First-principles data

Within r2SCAN meta-GGA, Sb10Se3 (R-3m) is found to have an energy width of the hyperbolic regime of 0.00 eV, a chroma of 1, a lightness index L* of 84, an a* of -1, a b* of -1 and a solar-weighted absorptance of a planar surface of 40 %. Within r2SCAN meta-GGA, Pt5B2 (C2/m) is found to have an energy width of the hyperbolic regime of 0.00 eV, a chroma of 7, a lightness index L* of 79, an a* of 3, a b* of 7 and a smallest principal value of ħω_p of 5.46 eV.